Calculated properties

At the hybrid DFT (HSE06) level, Mn substituting for Zn in CdZnTe2 [P-4m2] (1 in 8) shows an energy of substitution of -0.3 eV.
According to hybrid DFT (HSE06), the (101) surface of CaCu4Zn2 [I4/mmm] (7.8 Å film) has a density of electronic states g(E) within roughly 0.2 eV on either side of the Fermi level of 0.360 states/eV per atom.
At the hybrid DFT (HSE06) level, ordered Zr0.5Ti0.5VN2 [R3m, no. 160] shows a formation energy per atom of -1.4 eV atom⁻¹.
According to DD-r2SCANH, a neutral Sr vacancy defect in SrCaNI [P-6m2, no. 187] (supercell of 32 atoms) has a calculated largest eigenvalue gap in the neighborhood of the Fermi level of 1.482 eV, a cell spin magnetic moment of 2 μB and a largest local magnetic moment (spin contribution) of 0.461 μB.